a polar orthorhombic Hf0.5Zr0.5O2(111) thin film (space group Pca2_1) with platinum (111) top and bottom electrodes shorted together (6 cation planes thick, ordered alloy, fcc Pt strained to fit the film, abrupt single-domain model, polarization counted from cubic fluorite, with Ta in place of all the outermost cations and 1/2 O added for each outermost cation at its top interface, at the top electrode) was studied in r²SCAN+rVV10 (remark: this method missed its lab check; an electrode reconstructed; includes any change in the interface's bonding), where its change in electron barrier height on polarisation reversal (pointing away from the electrode minus towards it) equals -0.23 eV and its effective screening length equals -0.032 angstrom.